First-principles data

Q: What does DFT (PBEsol) give for PbHfO3 (lead hafnate) [R-3c]?
A: The ΔH_f is -2.6 eV atom⁻¹.

Task: estimate the hybrid DFT (HSE06) result for SrCu3Ge2 [C2/m].
Answer: calculated bandgap 0.0 eV

Q: What does DFT (r2SCAN) give for La2Pd4InSi3 [P-4m2]?
A: The cell parameter a is 4.323 Å and the length of lattice vector c is 10.37 Å.

Task: estimate the DFT (PBEsol) result for the (10-10) surface plane of RuIr3 [P6_3/mmc] (9.4-Å-thick slab).
Answer: calculated bandgap 0.0 eV

Q: What does rev-vdW-DF2 give for a nanosheet of TaSe2 (tantalum diselenide) [Cmce] (1-layer)?
A: The density of states N(E) averaged over approximately E_F ± 0.2 eV is 0.856 states/eV per atom.

Task: estimate the DFT (r2SCAN) result for the N_i (q = 0) defect in Al5N4P [I-4m2] (50 atoms per supercell).
Answer: density of states N(E) averaged over approximately E_F ± 0.4 eV 0.057 states/eV per atom

Q: What does SCAN give for SiP (silicon phosphide) [Pnnm]?
A: The E_onset (α = 10 μm⁻¹) is 1.938 eV, the optical reflectivity at a wavelength of 589 nm is 39.19 %, the refractive index n (λ = 589 nm) is 4.188, the extinction coefficient at 589 nm is 0.795, the refractive index n (λ = 193 nm) is 1.550 and the extinction coefficient at 193 nm is 2.748.

Q: What does DFT (r2SCAN) give for the (100) surface plane of Ca2PdH4 [I4/mmm] (7.0-Å-thick slab)?
A: The CBM depth below vacuum is 3.1 eV.

As measured, undoped Ta2O5 (phase not stated) has a band gap of 3.9 eV.
Q: What does DFT (r2SCAN) give for the Zr_Ta defect in Ta2O5 (tantalum pentoxide) [Pmmn] (25% Zr doping)?
A: The calculated widest DOS gap near the Fermi level E_F is 2.155 eV and the calculated HOMO-LUMO gap is 0.000 eV.

Q: What does DFT (PBEsol) give for the (100) surface plane of HCdOF [Pmn2_1] (12.1-Å-thick slab)?
A: The CBM depth below vacuum is 4.3 eV.

Task: estimate the optB88-vdW result for the O_Cl defect in Hg3AsS4Cl [P6_3mc] (site fraction 1/4).
Answer: net spin magnetization integrated over the cell 1 μ_B and largest atomic spin magnetic moment 0.137 μ_B

Q: What does hybrid DFT (HSE06) give for the (001) surface plane of trirutile WV2O6 (8.6-Å-thick slab)?
A: The net magnetization is 0.4 μB/atom.